Calculated properties

1. monoclinic Ca₂AuO₃ (space group C2/m): SevenNet-l3i5 (machine-learned potential) volume 14.4 Å³/atom
2. orthorhombic SrRhNiBiSb (space group Pma2), m/n superlattice, m = 2, n = 2: SevenNet-l3i5 (machine-learned potential) formation energy -0.51 eV/atom
3. Nb2Mo2C3 (space group R-3m), 2 + 2 superlattice: SOGGA density of states within about 0.4 eV of the Fermi level 0.464 states/eV per atom
4. hexagonal YBiIn₂O₆ (space group P-6m2), m/n superlattice, m = 2, n = 2: PBEsol hole mass (harmonic mean over directions) 1.824 m_e
5. orthorhombic SnPbO₂ (space group Pmm2), m/n superlattice, m = 3, n = 3: HSE12s calculated band gap 0.49 eV
6. tetragonal Zr₄MnFeZn₂ (space group P4/mmm), m/n superlattice, m = 1, n = 1: r²SCAN reflectance at 589 nm 55.93 %, refractive index at 589 nm 3.637, extinction coefficient at 589 nm 3.393, refractive index at 193 nm 1.182, extinction coefficient at 193 nm 2.300
7. orthorhombic MgPt₂Si₂ (space group Cmcm): PBEsol formation energy -0.72 eV/atom
8. Ti4Mo (space group I4/m): PBEsol volume 16.2 Å³/atom